First-principles data

Q: What does r2SCAN+U and HSE06 give for NaFeZr2F11 [C2/m] (remark: has imaginary modes)?
A: The electronic part of the relative permittivity (ε_el) is 2.14, the refraction index is 1.46, the birefringence Δn is 0.017, the reflectance R (hν < E_g) is 0.035, the α_e is 14.3 Å³ per formula unit and the ω_LO,max is 677 1/cm.

Task: estimate the r²SCAN result for GaO4Ta [Cmmm].
Answer: centroid of the Ga-projected phonon DOS 219 1/cm, centroid of the Ta-projected phonon DOS 173 1/cm and centroid of the O-projected phonon DOS 470 1/cm